DFT results

We ran PBEsol on tetragonal ordered Sn0.25Si0.25Ge0.5 [I-42d] (-1.5% biaxial strain in the (001) plane) and found that its electron effective mass m* is 0.12 m₀. When rhombohedral AgCu2Al [R3m] (at 4.5 GPa) is calculated with r²SCAN, the ΔV/V0 is -3.059 %. We ran PBE+D3(BJ) on trigonal In3P2As [P3m1] and found that its calculated bandgap energy is 0.2 eV. When rhombohedral InScZnO4 [R3m] (+2% biaxial strain in the (0001) plane) is calculated with PBEsol, the electron effective mass m* is 0.26 m₀.